Simulation summary

1. lead monosulfide (PbS) (P2₁/m), substitutional Sn on the Pb site (6-fold site), 1 in 16: r2SCAN meta-GGA lattice constant a 5.928 Å, b lattice parameter 4.002 Å, c-axis length 10.18 Å, average bond length at the dopant site (6 nearest neighbors) 3.003 Å, ΔV/V (per-atom volumes) -0.344 %
2. IrGe₄ (P3₁21), substitutional Sn on the Ir site, 1 in 6: r2SCAN meta-GGA lattice constant a 6.304 Å, c-axis length 7.924 Å, average bond length at the dopant site (8 nearest neighbors) 2.866 Å, ΔV/V (per-atom volumes) 3.633 %
3. Ca₆As₃O₂ (Fmmm), substitutional Ge on the As site (8-fold site), 1 in 9: r2SCAN meta-GGA lattice constant a 6.491 Å, b lattice parameter 6.495 Å, c-axis length 23.50 Å, average bond length at the dopant site (8 nearest neighbors) 3.101 Å, ΔV/V (per-atom volumes) 0.593 %
4. SrZrGe2O7 (C2), Sb substituting for Ge, 1 in 6: HSE06 hybrid DFT lattice constant a 7.238 Å, b lattice parameter 8.954 Å, c-axis length 4.910 Å, average bond length at the dopant site (4 nearest neighbors) 1.959 Å, ΔV/V (per-atom volumes) 1.944 %